Calculated properties

r²SCAN gives P21/c ZrO$_{2}$ with 12.5% of the cations replaced by Gd, charge-balanced by O vacancies at 3.12% site concentration (+2% biaxial strain relative to the polar phase's (001) plane, lowest-energy orientation for this phase, one Zr$_{28}$Gd$_{4}$O$_{62}$ SQS cell) (remark: not checked against measurements; a more distorted form of the stress-free polar phase is lower) an energy referenced to the polar Pca21 film of -66.8 meV per formula unit.
HISS predicts that an O vacancy close to the o-Hf$_{0.5}$Zr$_{0.5}$O$_{2}$(100)/a-Al$_{2}$O$_{3}$ heterointerface (interface 1, depth 2.3 Å into a-Al$_{2}$O$_{3}$, 3 aluminum neighbors) (remark: one site in one model; shallow levels aren't counted; a lower structure may be missing) has a lowest-energy charge state with the Fermi level at the valence-band maximum of orthorhombic Hf$_{0.5}$Zr$_{0.5}$O$_{2}$ of 2 e and a stable charge q for E$_{F}$ at the CBM of orthorhombic Hf$_{0.5}$Zr$_{0.5}$O$_{2}$ of 0.00 e.